Computed values

PBEsol predicts that orthorhombic Pd₇SnP₂ (Fmmm) (remark: doubtful: it relaxed to a cell whose proportions differ from the given one's by over 8%) has a formation energy of -0.6 eV/atom. r2SCAN predicts that triclinic V₂Ni₁₃ (P1̄) has a density of states within about 0.4 eV of the Fermi level of 1.259 states/eV per atom. LDA gives the (001) surface of Pb2RuBiO6 (P21/c) (8.3 Å film) (remark: not the ground state) a density of states within about 0.2 eV of the Fermi level of 0.376 states/eV per atom, a spin polarisation near the Fermi level of 17.07 % and a largest spin moment on one atom of 1.381 μB. r2SCAN gives a neutral Fe vacancy in Nb2Fe (I4/mmm) (27-atom cell, Nb-rich) (remark: doubtful) a formation energy of 2.0 eV. LDA predicts that Sb substituting for Pb in α-PbO2 (Pbcn) (1 in 8) has a substitution energy of -2.6 eV. PET-OMat-S (machine-learned potential) gives a (100) slab of orthorhombic TiNbMo₄ (Cmmm) (8.9 Å slab) a surface energy of 2.5 J/m2. PBEsol predicts that a (010) slab of triclinic Au₃GeSb (P1̄) (12.4 Å slab) has a surface energy of 0.5 J/m2. HSE06 predicts that a (100) slab of monoclinic MgLa₂Y (C2/m) (10.5 Å slab) has a work function of 3.0 eV. r2SCAN predicts that Ge_{In} in orthorhombic InAl₂NP₂ (Imm2) (sublattice concentration 1/5) has a calculated widest gap near the Fermi level of 0.973 eV and a calculated gap between filled and empty levels of 0.000 eV. HSE06 gives a (101̄0) slab of trigonal Pt₂Ga₂Al (P3̄m1) (11.0 Å slab) (remark: doubtful: it includes the strain energy of another functional's geometry) a surface energy of 1.6 J/m2. PBEsol gives a (010) slab of monoclinic GeSi₂O₆ (C2/c) (11.1 Å slab) an ionization energy of 6.3 eV. HISS predicts that a (101̄0) slab of hexagonal Mn₂Ge (P6₃/mmc) (3.6 Å slab) (remark: doubtful) has a work function of 4.3 eV. r2SCAN+D3(BJ) gives the (100) surface of CsKS (P4/nmm) (15.1 Å film) an electron affinity of 0.8 eV. r2SCAN gives monoclinic ordered Ta₀.₇₅Nb₀.₂₅AsSe (C2) a density of 9.136 g/cm³, a mean distance to the nearest neighbour of 2.641 Å, a lattice constant a of 6.287 Å, a lattice constant b of 12.25 Å, a lattice constant c of 6.287 Å and a β of the conventional cell of 110.1 °. r2SCAN predicts that Nb_{Sb} (site 1 of 2) in orthorhombic Sc₄Sb₃Se (Cmmm) (sublattice concentration 1/12) has a density of states within about 0.4 eV of the Fermi level of 0.370 states/eV per atom. r2SCAN+SOC predicts that monoclinic Ca₃Ag₈Ga (Cm) has a density of states within about 0.4 eV of the Fermi level of 0.413 states/eV per atom. LDA predicts that a (010) slab of monoclinic Mn₂TiS₄ (Cm) (4.8 Å slab) has a density of states within about 0.2 eV of the Fermi level of 0.723 states/eV per atom, a spin polarisation near the Fermi level of -0.26 % and a largest spin moment on one atom of 2.676 μB. r2SCAN+D3(BJ) predicts that Ag4CuIn (P4/mmm) has a density of states within about 0.2 eV of the Fermi level of 0.270 states/eV per atom. HSE06 predicts that a (110) slab of tetragonal Ti₃RhPt₂ (P4/mmm) (8.0 Å slab) has a density of states within about 0.2 eV of the Fermi level of 0.694 states/eV per atom. HSE06 predicts that Ag_{Ni} in tetragonal FeNiAu₂ (P4mm) (sublattice concentration 1/8) (remark: doubtful: it includes the strain energy of another functional's geometry) has a substitution energy of 0.5 eV. HSE06+D3 gives a free-standing 2D crystal of rhombohedral SnSe₂ (R3̄m) (2 ML) an ionization energy of 6.6 eV. r2SCAN+D3(BJ) predicts that neutral Nb_{Pd} (site 3 of 4) in tetragonal YNb₂Pd₉ (P4/mmm) (24-atom host supercell) has a density of states within about 0.4 eV of the Fermi level of 0.465 states/eV per atom. r2SCAN gives neutral Al_{Y} (next to 2 Al and 5 Ga) in orthorhombic ordered YGa₀.₇₅Al₀.₂₅ (Pmm2) (32-atom host supercell) a mean outward shift of the defect site's first shell of neighbours of 0.018 Å and a largest shift of a host atom of 0.133 Å. r2SCAN gives orthorhombic PtAg₃HgCu₃ (Pmmm) a mean distance from Ag to its 12 nearest neighbours of 2.785 Å.